{"compound": "Ba2BiVO6", "space_group": "Cmc21", "method": "r²SCAN+SOC", "spin splitting of the valence band [meV]": 1, "spin-orbit-induced spin splitting in the conduction band [meV]": 9}
{"compound": "Y2Zr8O19", "space_group": "P-4m2", "method": "r²SCAN+SOC", "spin splitting of the valence band [meV]": 0.00, "spin-orbit-induced spin splitting in the conduction band [meV]": 0.00}
{"compound": "C10H24ClGaN2O2", "space_group": "P-1", "method": "r²SCAN+SOC", "spin splitting of the valence band [meV]": 0.00, "spin-splitting parameter α of the valence band [eV Å]": 0.00, "spin-orbit-induced spin splitting in the conduction band [meV]": 0.00, "spin-splitting strength α in the conduction band [eV Å]": 0.00}
{"compound": "C8H18Cd2Cl4N2O6", "space_group": "P21/c", "method": "r²SCAN+SOC", "spin splitting of the valence band [meV]": 0.00, "spin-splitting parameter α of the valence band [eV Å]": 0.00, "spin-orbit-induced spin splitting in the conduction band [meV]": 0.00, "spin-splitting strength α in the conduction band [eV Å]": 0.00}